Relaxed structures from a DFT study of an adlayer of MeCp on Al-terminated D023-ZrAl3(110)

They can include metastable forms and reference structures, such as a clean host or a free molecule. Learned potentials proposed many of the starting structures, and made any amorphous part.

A slab (Al110C60H70Zr30), relaxed in rev-vdW-DF2 with the first 80 atoms held:
270
Lattice="16.5987 0 0 -7.5872 14.7631 0 0 0 27.5" pbc="T T F"
Al 8.299 0 6
Al 15.389 0.738 6
Al 5.881 1.476 6
Al 12.971 2.215 6
Al 3.462 2.953 6
Al 10.552 3.691 6
Al 1.044 4.429 6
Al 8.134 5.167 6
Al -1.375 5.905 6
Al 5.715 6.643 6
Al -3.794 7.382 6
Al 3.296 8.12 6
Al 10.386 8.858 6
Al 0.878 9.596 6
Al 7.968 10.334 6
Al -1.541 11.072 6
Al 5.549 11.81 6
Al -3.959 12.549 6
Al 3.131 13.287 6
Al -6.378 14.025 6
Al 3.546 0.37 7.417
Zr 10.692 1.2 7.417
Zr 1.07 1.753 7.417
Al 8.216 2.583 7.417
Al -1.292 3.323 7.417
Zr 5.854 4.153 7.417
Zr 12.831 4.705 7.417
Al 3.379 5.535 7.417
Al 10.47 6.275 7.417
Zr 1.017 7.105 7.417
Zr 7.994 7.658 7.417
Al -1.458 8.488 7.417
Al 5.633 9.228 7.417
Zr -3.82 10.058 7.417
Zr 3.157 10.611 7.417
Al 10.303 11.441 7.417
Al 0.796 12.181 7.417
Zr 7.942 13.011 7.417
Zr -1.68 13.563 7.417
Al 5.466 14.393 7.417
Al 8.299 0 8.834
Al 15.389 0.738 8.834
Al 5.881 1.476 8.834
Al 12.971 2.215 8.834
Al 3.462 2.953 8.834
Al 10.552 3.691 8.834
Al 1.044 4.429 8.834
Al 8.134 5.167 8.834
Al -1.375 5.905 8.834
Al 5.715 6.643 8.834
Al -3.794 7.382 8.834
Al 3.296 8.12 8.834
Al 10.386 8.858 8.834
Al 0.878 9.596 8.834
Al 7.968 10.334 8.834
Al -1.541 11.072 8.834
Al 5.549 11.81 8.834
Al -3.959 12.549 8.834
Al 3.131 13.287 8.834
Al -6.378 14.025 8.834
Zr 3.488 0.276 10.25
Al 10.634 1.106 10.25
Al 1.127 1.846 10.25
Zr 8.273 2.676 10.25
Zr -1.349 3.229 10.25
Al 5.797 4.059 10.25
Al 12.889 4.799 10.25
Zr 3.436 5.629 10.25
Zr 10.413 6.182 10.25
Al 0.96 7.012 10.25
Al 8.051 7.752 10.25
Zr -1.401 8.582 10.25
Zr 5.576 9.134 10.25
Al -3.877 9.964 10.25
Al 3.214 10.704 10.25
Zr 10.36 11.534 10.25
Zr 0.738 12.087 10.25
Al 7.885 12.917 10.25
Al -1.623 13.657 10.25
Zr 5.523 14.487 10.25
Al 8.296 0.003 11.572
Al 5.874 1.476 11.6
Al 3.461 2.949 11.582
Al 1.036 4.431 11.603
Al -1.377 5.904 11.576
Al -3.794 7.381 11.609
Al 10.383 8.859 11.575
Al 7.958 10.337 11.603
Al 5.551 11.806 11.582
Al 3.131 13.287 11.617
Al 15.376 0.725 11.684
Al 12.983 2.19 11.706
Al 10.539 3.69 11.681
Al 8.132 5.143 11.691
Al 5.692 6.633 11.694
Al 3.297 8.101 11.705
Al 0.864 9.588 11.692
Al -1.534 11.047 11.704
Al -3.97 12.544 11.687
Al -6.375 13.996 11.706
Zr 10.671 1.199 13.029
Zr 1.072 1.742 12.996
Zr 12.834 4.697 12.996
Zr 7.989 7.648 12.992
Zr 3.16 10.614 13.004
Zr -1.67 13.556 12.998
Zr 5.831 4.137 13.097
Zr 0.992 7.101 13.085
Zr -3.844 10.053 13.053
Zr 7.913 13.005 13.119
Al 3.526 0.315 13.281
Al -1.328 3.266 13.31
Al 10.445 6.216 13.293
Al 5.609 9.174 13.289
Al 0.759 12.111 13.344
Al 8.258 2.659 13.372
Al 3.418 5.632 13.409
Al -1.439 8.562 13.381
Al 10.351 11.533 13.396
Al 5.481 14.479 13.388
Al 5.933 1.366 14.307
Al 3.399 2.874 14.273
Al 1.075 4.329 14.309
Al -1.443 5.833 14.261
Al 12.817 7.291 14.345
Al 10.345 8.777 14.265
Al 8.017 10.215 14.297
Al 5.469 11.756 14.269
Al 0.688 14.693 14.263
Al 3.128 13.223 14.369
Al 15.426 0.813 14.526
Al 10.581 3.716 14.51
Al 8.122 5.212 14.54
Al 0.922 9.629 14.545
Al -3.911 12.601 14.525
Al 12.9 2.236 14.6
Al 5.735 6.671 14.567
Al 3.306 8.207 14.575
Al -1.599 11.104 14.584
Al -6.388 14.085 14.593
H 7.77 13.103 15.449
H 5.653 4.202 15.521
H 0.621 7.195 15.611
H -4.294 10.098 15.736
H 10.102 1.253 15.817
C 7.332 12.146 15.831
C 5.229 3.254 15.92
C 0.262 6.226 15.998
C -4.639 9.129 16.118
H 5.373 9.105 16.115
H -3.755 14.584 16.137
C 9.798 0.276 16.201
H -0.837 2.388 16.324
C 1.139 5.131 16.348
H 10.949 5.289 16.264
C 8.152 11.064 16.331
H 9.237 11.169 16.304
C 6.046 2.163 16.394
H 7.132 2.266 16.379
H 2.214 5.327 16.383
C -3.76 8.023 16.435
H 1.307 10.936 16.444
C 10.081 4.689 16.539
H 8.648 6.378 16.541
H -2.685 8.213 16.473
C 4.893 8.213 16.509
C 6.074 12.065 16.501
H 5.347 12.871 16.529
C -4.452 13.834 16.504
C 3.124 13.94 16.455
H 4.192 14.164 16.52
C 14.951 1.71 16.597
C 3.957 3.142 16.552
H 3.211 3.927 16.576
C 8.745 5.29 16.619
C -0.986 5.999 16.627
C 0.403 10.35 16.628
H -0.959 12.111 16.61
C 13.566 2.183 16.705
H 13.359 3.26 16.689
H -1.798 6.711 16.681
C 10.716 8.88 16.736
C -0.905 11.018 16.688
C -5.871 14.095 16.72
H 1.359 0.365 16.77
H 6.654 6.896 16.822
C 5.567 6.957 16.762
H 9.894 9.578 16.79
C 0.989 14.734 16.825
H 7.715 0.619 16.871
C 3.645 8.175 17.168
H 2.973 9.026 17.242
H 3.412 11.134 17.245
H 1.287 2.347 17.327
C 0.42 4.309 17.291
H 12.934 5.187 17.305
H -3.103 12.3 17.34
C -4.108 12.699 17.259
C 5.277 1.446 17.379
C 4.018 2.034 17.44
C 10.104 3.614 17.449
C -0.865 4.818 17.414
C 12.121 7.175 17.36
C 7.398 10.384 17.35
C 6.15 10.984 17.423
C 2.439 13.043 17.357
C 15.082 0.606 17.464
C 10.838 7.688 17.502
C 0.342 9.26 17.531
C 1.145 13.511 17.535
H 15.993 0.035 17.624
H 10.963 2.976 17.636
C 8.038 4.538 17.609
C 4.709 6.22 17.648
H 8.09 8.357 17.559
C -1.673 10.289 17.643
H -1.659 14.163 17.558
C 12.943 1.327 17.668
H 1.132 8.539 17.715
C -6.304 13.102 17.668
H 7.016 4.728 17.936
C 3.555 6.953 17.909
H -2.7 10.491 17.937
H 11.91 1.381 18.007
C 0.959 3.134 18.027
H -1.644 4.379 18.034
C 12.634 5.953 18.042
C 3.024 11.837 18.003
C -5.246 12.257 17.994
C 13.852 0.368 18.121
H 3.214 1.673 18.076
C 8.851 3.512 18.1
H 4.931 5.246 18.082
H 10.059 7.24 18.116
C -0.922 9.22 18.149
H 5.36 10.651 18.09
H 0.384 13.022 18.14
H 9.292 13.012 18.087
C 5.683 0.264 18.197
C 7.819 9.221 18.186
H 1.492 6.503 18.463
H 1.839 3.412 18.629
H -4.934 10.204 18.647
H 2.279 11.311 18.616
H 3.873 12.105 18.65
H 0.201 2.702 18.694
H 11.863 5.513 18.689
H -3.077 6.166 18.655
H 6.57 0.468 18.815
H 8.702 9.451 18.804
H 8.792 1.515 18.934
C 2.495 6.596 18.907
H 7.002 8.908 18.851
H 6.437 13.135 18.948
H -2.727 14.725 18.86
H -1.012 7.249 19.039
C -5.255 11.181 19.036
C 8.505 2.547 19.191
C -1.351 8.278 19.231
C 6.019 14.12 19.199
H -2.444 8.274 19.344
H 7.428 2.565 19.408
H 2.73 5.637 19.393
H 4.942 14 19.391
H 10.336 11.056 19.46
H 2.433 7.362 19.697
H -4.578 11.444 19.866
H 9.036 2.807 20.122
H 6.485 14.443 20.145
H -0.921 8.583 20.2

A slab (Al110C60H70Zr30), relaxed in rev-vdW-DF2 with the first 80 atoms held:
270
Lattice="16.5987 0 0 -7.5872 14.7631 0 0 0 27.5" pbc="T T F"
Al 8.299 0 6
Al 15.389 0.738 6
Al 5.881 1.476 6
Al 12.971 2.215 6
Al 3.462 2.953 6
Al 10.552 3.691 6
Al 1.044 4.429 6
Al 8.134 5.167 6
Al -1.375 5.905 6
Al 5.715 6.643 6
Al -3.794 7.382 6
Al 3.296 8.12 6
Al 10.386 8.858 6
Al 0.878 9.596 6
Al 7.968 10.334 6
Al -1.541 11.072 6
Al 5.549 11.81 6
Al -3.959 12.549 6
Al 3.131 13.287 6
Al -6.378 14.025 6
Al 3.546 0.37 7.417
Zr 10.692 1.2 7.417
Zr 1.07 1.753 7.417
Al 8.216 2.583 7.417
Al -1.292 3.323 7.417
Zr 5.854 4.153 7.417
Zr 12.831 4.705 7.417
Al 3.379 5.535 7.417
Al 10.47 6.275 7.417
Zr 1.017 7.105 7.417
Zr 7.994 7.658 7.417
Al -1.458 8.488 7.417
Al 5.633 9.228 7.417
Zr -3.82 10.058 7.417
Zr 3.157 10.611 7.417
Al 10.303 11.441 7.417
Al 0.796 12.181 7.417
Zr 7.942 13.011 7.417
Zr -1.68 13.563 7.417
Al 5.466 14.393 7.417
Al 8.299 0 8.834
Al 15.389 0.738 8.834
Al 5.881 1.476 8.834
Al 12.971 2.215 8.834
Al 3.462 2.953 8.834
Al 10.552 3.691 8.834
Al 1.044 4.429 8.834
Al 8.134 5.167 8.834
Al -1.375 5.905 8.834
Al 5.715 6.643 8.834
Al -3.794 7.382 8.834
Al 3.296 8.12 8.834
Al 10.386 8.858 8.834
Al 0.878 9.596 8.834
Al 7.968 10.334 8.834
Al -1.541 11.072 8.834
Al 5.549 11.81 8.834
Al -3.959 12.549 8.834
Al 3.131 13.287 8.834
Al -6.378 14.025 8.834
Zr 3.488 0.276 10.25
Al 10.634 1.106 10.25
Al 1.127 1.846 10.25
Zr 8.273 2.676 10.25
Zr -1.349 3.229 10.25
Al 5.797 4.059 10.25
Al 12.889 4.799 10.25
Zr 3.436 5.629 10.25
Zr 10.413 6.182 10.25
Al 0.96 7.012 10.25
Al 8.051 7.752 10.25
Zr -1.401 8.582 10.25
Zr 5.576 9.134 10.25
Al -3.877 9.964 10.25
Al 3.214 10.704 10.25
Zr 10.36 11.534 10.25
Zr 0.738 12.087 10.25
Al 7.885 12.917 10.25
Al -1.623 13.657 10.25
Zr 5.523 14.487 10.25
Al 3.458 2.962 11.539
Al 10.38 8.862 11.54
Al 0.712 14.76 11.533
Al 1.028 4.435 11.6
Al -1.37 5.896 11.588
Al -3.784 7.375 11.644
Al 7.958 10.339 11.604
Al 5.558 11.8 11.589
Al 3.138 13.286 11.643
Al 15.366 0.727 11.707
Al 5.887 1.477 11.651
Al 12.975 2.202 11.701
Al 10.528 3.691 11.702
Al 8.138 5.155 11.694
Al 5.693 6.649 11.7
Al 3.287 8.112 11.694
Al 0.852 9.583 11.712
Al -1.532 11.058 11.701
Al -3.978 12.551 11.706
Al -6.383 14.007 11.693
Zr 10.671 1.201 13.023
Zr 1.082 1.752 12.989
Zr 5.85 4.153 13.021
Zr 12.821 4.702 13.001
Zr 7.991 7.649 13.005
Zr -3.825 10.055 13.023
Zr 3.152 10.626 12.991
Zr -1.68 13.557 13.001
Zr 1.015 7.083 13.133
Zr 7.941 12.988 13.133
Al 3.532 0.287 13.302
Al -1.326 3.272 13.299
Al 10.417 6.173 13.328
Al 5.614 9.187 13.285
Al 0.744 12.107 13.301
Al 8.248 2.676 13.412
Al 3.45 5.632 13.4
Al -1.432 8.56 13.419
Al 10.383 11.543 13.426
Al 5.484 14.469 13.413
Al 3.483 2.908 14.162
Al 10.383 8.818 14.165
Al 0.673 14.751 14.162
Al 1.108 4.298 14.302
Al -1.474 5.866 14.287
Al 8.017 10.207 14.307
Al 5.439 11.8 14.288
Al 12.729 7.331 14.435
Al 3.035 13.259 14.448
Al 5.863 1.417 14.465
Al 15.436 0.768 14.567
Al 12.906 2.259 14.577
Al 10.563 3.653 14.622
Al 8.087 5.206 14.605
Al 5.731 6.597 14.6
Al 3.324 8.25 14.554
Al 0.934 9.641 14.587
Al -1.59 11.109 14.592
Al -3.925 12.518 14.635
Al -6.342 14.14 14.565
H 1.08 7.005 15.523
H 8.043 12.908 15.506
C 0.568 6.092 15.909
C 7.492 12.016 15.891
H 2.902 0.499 16.212
H 4.973 9.321 16.157
H 14.189 3.474 16.313
H 5.371 3.985 16.29
H 7.156 2.017 16.434
C 1.267 4.947 16.436
H 2.356 4.856 16.421
H 9.311 6.435 16.431
H -2.804 8.233 16.367
H -4.883 9.805 16.428
H 9.232 10.725 16.442
C 8.147 10.857 16.448
H 3.987 14.245 16.388
H 9.342 0.857 16.504
C 6.071 1.847 16.522
C -0.742 6.099 16.494
H -1.37 6.988 16.539
C -3.817 7.809 16.486
C 4.571 8.376 16.514
C 6.181 12.088 16.475
H -0.462 12.337 16.465
H 5.589 13.003 16.499
C 3.014 13.731 16.508
C -5.078 14.297 16.531
C 15.041 1.411 16.609
H -0.515 1.748 16.591
C 13.99 2.437 16.584
C 9.079 5.388 16.645
C 0.484 10.301 16.626
H 1.506 10.707 16.633
C -0.628 11.268 16.633
C 10.127 4.347 16.657
H 11.172 4.69 16.668
C 5.382 7.171 16.681
H 6.471 7.276 16.73
C -4.242 13.112 16.721
C 5.231 3.018 16.771
H -3.159 13.246 16.815
C 11.768 8.802 16.854
C 1.912 14.618 16.905
C 3.429 8.236 17.323
C -6.26 14.103 17.271
H 0.532 0.072 17.378
C 0.405 4.307 17.386
C -0.8 5.006 17.408
C 12.589 6.718 17.435
H 2.659 8.995 17.447
C 7.258 10.272 17.406
C 6.084 11.021 17.415
C 2.938 12.616 17.445
C 14.588 0.42 17.543
C 5.601 0.845 17.47
C 12.982 2.019 17.47
H 13.192 5.812 17.475
C 0.086 9.246 17.508
C -1.614 10.746 17.502
H 3.611 11.762 17.45
C 9.668 3.357 17.586
C 8.08 4.971 17.553
C 4.675 6.36 17.635
C -4.97 12.269 17.632
H -1.55 14.617 17.59
H 1.325 2.381 17.719
H 12.08 2.582 17.694
C 4.3 2.696 17.739
H 0.667 8.355 17.735
H -2.559 11.228 17.744
H 10.176 2.428 17.838
H 7.179 5.529 17.802
H 8.082 8.31 17.786
H 7.531 14.27 17.806
C 11.022 8.303 17.901
H 5.005 5.394 18.016
C 3.495 6.996 18.019
C -1.185 9.507 18.031
H -4.631 11.311 18.023
C -6.185 12.861 17.965
C 1.234 14.036 17.957
C 13.337 0.773 18.051
H 3.524 3.358 18.122
C 8.434 3.726 18.125
H -1.641 4.763 18.056
H 5.235 10.812 18.062
C 4.54 1.348 18.196
C 0.778 3.162 18.27
C 11.531 7.006 18.272
C 7.551 9.12 18.31
C 1.872 12.792 18.302
H 10.198 8.812 18.398
H 0.367 14.453 18.469
H 1.512 6.358 18.638
H 8.407 12.316 18.607
H -0.109 2.711 18.737
H 6.627 8.71 18.741
H 11.476 0.04 18.883
H 6.629 2.881 18.975
H -1.603 7.643 19.039
H -2.987 8.757 18.965
C 9.436 12.379 18.99
C 12.556 0.034 19.093
H 1.447 3.496 19.082
C 2.518 6.528 19.053
C -1.896 8.702 19.074
H 8.197 9.433 19.148
H 2.717 0.707 19.176
C 7.696 3.005 19.208
H 5.292 13.749 19.168
C 3.809 0.675 19.314
H 9.964 5.878 19.253
H 0.418 11.52 19.275
H 8.129 2.01 19.385
C 11.017 6.168 19.399
H 9.716 11.382 19.361
C 1.447 11.887 19.415
H -3.486 14.382 19.406
H 11.605 5.245 19.512
H 2.853 5.587 19.512
H 2.109 11.011 19.494
H 2.416 7.275 19.857
H 9.421 13.063 19.855
H 12.701 0.499 20.082
H -1.642 9.079 20.079
H 7.763 3.571 20.152
H 4.028 1.169 20.277
H 11.071 6.72 20.353
H 1.473 12.417 20.381

A slab (Al110C66H77Zr30), relaxed in rev-vdW-DF2 with the first 80 atoms held:
283
Lattice="16.5987 0 0 -7.5872 14.7631 0 0 0 27.5" pbc="T T F"
Al 8.299 0 6
Al 15.389 0.738 6
Al 5.881 1.476 6
Al 12.971 2.215 6
Al 3.462 2.953 6
Al 10.552 3.691 6
Al 1.044 4.429 6
Al 8.134 5.167 6
Al -1.375 5.905 6
Al 5.715 6.643 6
Al -3.794 7.382 6
Al 3.296 8.12 6
Al 10.386 8.858 6
Al 0.878 9.596 6
Al 7.968 10.334 6
Al -1.541 11.072 6
Al 5.549 11.81 6
Al -3.959 12.549 6
Al 3.131 13.287 6
Al -6.378 14.025 6
Al 3.546 0.37 7.417
Zr 10.692 1.2 7.417
Zr 1.07 1.753 7.417
Al 8.216 2.583 7.417
Al -1.292 3.323 7.417
Zr 5.854 4.153 7.417
Zr 12.831 4.705 7.417
Al 3.379 5.535 7.417
Al 10.47 6.275 7.417
Zr 1.017 7.105 7.417
Zr 7.994 7.658 7.417
Al -1.458 8.488 7.417
Al 5.633 9.228 7.417
Zr -3.82 10.058 7.417
Zr 3.157 10.611 7.417
Al 10.303 11.441 7.417
Al 0.796 12.181 7.417
Zr 7.942 13.011 7.417
Zr -1.68 13.563 7.417
Al 5.466 14.393 7.417
Al 8.299 0 8.834
Al 15.389 0.738 8.834
Al 5.881 1.476 8.834
Al 12.971 2.215 8.834
Al 3.462 2.953 8.834
Al 10.552 3.691 8.834
Al 1.044 4.429 8.834
Al 8.134 5.167 8.834
Al -1.375 5.905 8.834
Al 5.715 6.643 8.834
Al -3.794 7.382 8.834
Al 3.296 8.12 8.834
Al 10.386 8.858 8.834
Al 0.878 9.596 8.834
Al 7.968 10.334 8.834
Al -1.541 11.072 8.834
Al 5.549 11.81 8.834
Al -3.959 12.549 8.834
Al 3.131 13.287 8.834
Al -6.378 14.025 8.834
Zr 3.488 0.276 10.25
Al 10.634 1.106 10.25
Al 1.127 1.846 10.25
Zr 8.273 2.676 10.25
Zr -1.349 3.229 10.25
Al 5.797 4.059 10.25
Al 12.889 4.799 10.25
Zr 3.436 5.629 10.25
Zr 10.413 6.182 10.25
Al 0.96 7.012 10.25
Al 8.051 7.752 10.25
Zr -1.401 8.582 10.25
Zr 5.576 9.134 10.25
Al -3.877 9.964 10.25
Al 3.214 10.704 10.25
Zr 10.36 11.534 10.25
Zr 0.738 12.087 10.25
Al 7.885 12.917 10.25
Al -1.623 13.657 10.25
Zr 5.523 14.487 10.25
Al 8.294 0.008 11.618
Al 5.874 1.475 11.581
Al 3.475 2.95 11.599
Al 1.036 4.43 11.6
Al -1.373 5.896 11.598
Al -3.787 7.376 11.6
Al 10.391 8.857 11.589
Al 7.958 10.334 11.583
Al 5.555 11.802 11.623
Al 3.133 13.285 11.593
Al -6.407 14.018 11.642
Al 15.361 0.726 11.723
Al 12.98 2.193 11.713
Al 10.537 3.69 11.691
Al 8.139 5.153 11.701
Al 5.701 6.637 11.7
Al 3.3 8.098 11.703
Al 0.855 9.585 11.691
Al -1.531 11.065 11.69
Al -3.99 12.569 11.723
Zr 10.697 1.202 13.003
Zr 1.073 1.757 12.985
Zr 12.814 4.675 13.02
Zr 8.003 7.675 12.994
Zr -3.814 10.056 12.983
Zr 3.142 10.614 12.994
Zr -1.677 13.567 13.003
Zr 5.866 4.136 13.115
Zr 0.999 7.082 13.125
Zr 7.943 12.978 13.13
Al 3.538 0.322 13.31
Al 10.434 6.21 13.302
Al -1.445 8.543 13.317
Al 5.608 9.204 13.255
Al 0.73 12.123 13.312
Al 8.294 2.66 13.385
Al -1.372 3.189 13.447
Al 3.449 5.634 13.399
Al 10.388 11.496 13.366
Al 5.513 14.486 13.482
Al 5.913 1.409 14.259
Al 3.345 2.927 14.281
Al 1.001 4.342 14.302
Al -1.51 5.846 14.275
Al 12.755 7.324 14.332
Al 10.391 8.81 14.312
Al 8.026 10.237 14.274
Al 3.049 13.26 14.314
Al 5.39 11.771 14.358
Al -6.351 14.082 14.356
Al 0.675 14.749 14.369
Al 0.933 9.627 14.548
Al -1.61 11.039 14.543
Al 10.58 3.688 14.565
Al 8.143 5.266 14.574
Al 5.783 6.728 14.562
Al 3.32 8.194 14.583
Al -3.914 12.505 14.649
Al 15.489 0.731 14.755
Al 12.961 2.18 14.765
H 1.007 7.145 15.317
H 6.081 3.964 15.457
H 8.092 12.86 15.462
C 0.421 6.221 15.651
C 7.55 11.956 15.848
C 5.448 3.14 15.873
H 5.744 9.024 16.048
C 4.047 3.366 16.224
H 3.703 4.404 16.184
H -1.416 7.341 16.233
H -3.007 8.548 16.218
H -5.127 9.989 16.151
H 9.102 1.223 16.291
C -0.867 6.403 16.303
H -4.793 14.178 16.32
H 3.557 14.394 16.339
C 8.962 0.14 16.428
H 2.192 5.116 16.416
C 1.108 5.197 16.422
C -3.984 8.076 16.388
C 11.414 8.924 16.405
C 6.205 12.058 16.402
H 5.684 13.021 16.423
H 1.21 1.993 16.496
H 11.606 2.263 16.455
H 11.095 4.998 16.541
H 8.927 6.344 16.526
C 5.147 8.219 16.466
H 9.286 10.706 16.487
C -0.745 10.902 16.546
H 1.487 10.906 16.494
H -0.824 11.995 16.492
C 8.865 5.248 16.605
C 0.594 10.286 16.613
C 8.223 10.921 16.579
C -4.305 13.22 16.568
C 2.549 14.028 16.552
C 10.135 4.5 16.703
C 3.73 8.298 16.749
C 15.77 1.042 16.786
C 5.962 2.199 16.803
C 12.647 2.164 16.838
H 3.217 9.261 16.801
H 7.012 1.925 16.86
H 15.155 1.956 16.878
H -2.236 14.037 16.867
C 0.617 1.226 16.991
H 13.2 4.346 17.049
C 5.656 7.07 17.109
H 6.715 6.828 17.163
H 3.596 11.415 17.203
H -6.097 12.025 17.249
C -3.02 13.389 17.248
C 0.408 14.374 17.34
C 3.784 2.545 17.366
C -0.901 5.545 17.431
C 12.419 7.105 17.417
C 10.568 8.404 17.405
C -1.562 10.169 17.45
C -5.06 12.302 17.421
H 6.998 0.004 17.486
C 13.093 3.382 17.542
C 0.293 4.84 17.538
C 6.153 11.13 17.486
C 2.248 13.046 17.519
C 7.987 4.634 17.56
C 3.449 7.211 17.647
C 0.507 9.257 17.588
H -2.62 10.356 17.614
C 7.352 10.446 17.606
C 4.935 1.863 17.741
C 9.949 3.513 17.696
H 6.956 4.916 17.745
H 13.122 6.315 17.67
H 9.593 8.8 17.657
C 7.836 14.709 17.699
H 12.273 0.117 17.777
C 1.056 0.318 17.929
C 12.613 1.142 17.896
H 2.841 2.502 17.905
C 4.604 6.475 17.881
H 1.328 8.62 17.91
H 6.836 14.327 17.86
C 11.177 7.294 18.031
C 3.161 11.996 18.032
C 0.924 13.248 17.966
H 10.699 2.823 18.078
H 2.483 6.988 18.099
C -0.803 9.181 18.095
C 8.638 3.585 18.208
H -1.699 5.496 18.163
H 5.321 10.957 18.158
H 2.076 0.212 18.299
H 7.748 8.437 18.349
H 5.022 4.409 18.445
C -3.018 12.624 18.383
C 8.948 14.285 18.382
C -4.285 11.93 18.494
H 0.361 2.958 18.619
H 3.998 12.452 18.587
C 0.678 4.009 18.719
C 7.614 9.469 18.709
H 2.643 11.302 18.71
H 0.397 12.596 18.664
C 13.309 3.1 18.871
H 1.766 4.014 18.871
C 4.74 5.375 18.887
C 5.057 1.135 19.048
H -2.284 7.903 19.015
H 5.918 0.459 19.102
H 8.099 1.674 19.071
C 13.004 1.702 19.079
H 9.565 6.281 19.064
H 9.404 12.295 19.125
H -2.19 12.512 19.086
C 10.629 6.527 19.194
C -1.276 8.3 19.21
H 4.157 0.542 19.258
C 8.118 2.745 19.329
H 11.173 5.585 19.346
H 8.511 9.739 19.289
H 3.791 5.224 19.421
H -0.594 7.454 19.374
H 6.759 9.456 19.401
H 10.946 10.573 19.464
C 8.973 13.25 19.463
H 7.105 3.049 19.623
H 0.211 4.412 19.63
H 5.507 5.63 19.638
H -3.95 10.102 19.605
C -4.635 10.968 19.587
H 13.649 5.078 19.711
H 7.954 13.044 19.824
H 5.171 1.868 19.866
H 13.084 1.187 20.038
C 13.705 4.016 19.989
H 10.716 7.121 20.12
H -1.334 8.874 20.15
H 8.773 2.842 20.211
H -1.871 3.811 20.348
H 9.582 13.584 20.319
H -4.571 11.447 20.578
H 13.035 3.874 20.852
